Simulation summary

Q: What does r²SCAN give for Pd (space group Fm-3m) (+1.5% biaxial strain in the (111) plane, other dimensions held)?
A: The ⟨dNN⟩ is 2.781 Å, the smallest first-neighbour distance of palladium is 2.781 Å and the d_max from Pd to its first coordination shell is 2.809 Å.

Q: What does r²SCAN give for Rb2HgF6 (space group Fm-3m) (on the lattice of Cs2HgF6)?
A: The ⟨dNN⟩ is 2.346 Å and the average distance from the Rb site to its 12 nearest neighbors is 3.213 Å.

Task: estimate the r²SCAN result for tetragonal Al3Sc2In2N7 (space group I4/mmm) (+1.5% (001) biaxial strain, out-of-plane dimension fixed).
Answer: ⟨dNN⟩ 2.054 Å, smallest first-neighbour distance of nitrogen 1.905 Å and d_max from N to its first coordination shell 2.429 Å

Task: estimate the r²SCAN result for La2VNiO6 (space group R-3) (+1% biaxial strain in the (0001) plane, other dimensions held) (remark: not the ground state).
Answer: ⟨dNN⟩ 2.049 Å, smallest first-neighbour distance of lanthanum 2.422 Å and d_max from La to its first coordination shell 2.422 Å

Task: estimate the r²SCAN result for BaNiGa2 (space group Cmcm) (+1.12% shear strain between [001] and [010]).
Answer: ⟨dNN⟩ 2.640 Å, smallest first-neighbour distance of nickel 2.452 Å and d_max from Ni to its first coordination shell 2.487 Å

Task: estimate the r²SCAN result for rhombohedral HfCuF6 (space group R-3m) (at the lattice parameters of HfAgF6).
Answer: ⟨dNN⟩ 1.973 Å and average distance from the Cu site to its 6 nearest neighbors 1.974 Å

Task: estimate the HSE result for monoclinic Ba2Au2Te2Se (space group C2/m) (at the lattice parameters of Ba2Ag2Te2Se).
Answer: ⟨dNN⟩ 2.850 Å and average distance from the Au site to its 4 nearest neighbors 2.924 Å

Task: estimate the GGA-PBEsol result for monoclinic Cu2HgGeSeTe3 (space group Cm) (at the lattice parameters of Cu2HgGeSTe3).
Answer: ⟨dNN⟩ 2.462 Å and average distance from the Se site to its 3 nearest neighbors 2.376 Å

Q: What does GGA-PBEsol give for tetragonal Cu2InBi (space group P4mm) (at the lattice parameters of Ni2InBi)?
A: The ⟨dNN⟩ is 2.550 Å and the average distance from the Cu site to its 10 nearest neighbors is 2.821 Å.

Q: What does r²SCAN give for HT-TiPtGe (shear strain of +1.5% between the [001] and [100] directions)?
A: The ⟨dNN⟩ is 2.516 Å, the smallest first-neighbour distance of germanium is 2.441 Å and the d_max from Ge to its first coordination shell is 2.841 Å.

Task: estimate the r²SCAN result for Pt3AuPd2Cu6 (space group I4mm) (+3% biaxial strain in the (100) plane, other dimensions held).
Answer: ⟨dNN⟩ 2.654 Å, smallest first-neighbour distance of copper 2.640 Å and d_max from Cu to its first coordination shell 2.847 Å

Q: What does HSE give for tetragonal Rb2SI4 (space group I4/mmm) (at the lattice parameters of Rb2SBr4)?
A: The ⟨dNN⟩ is 2.930 Å and the I-site bond distance averaged over the first neighbor shell is 2.673 Å.